When CdHg4S5 in I-4m2 is calculated with Stillinger-Weber (force field), the V/N is 25 Å³/atom.
We ran r2SCAN meta-GGA on Rb2PtCl4 in P4/mmm (remark: without LO-TO splitting) and found that its highest-frequency Γ mode without LO–TO splitting is 324 cm-1.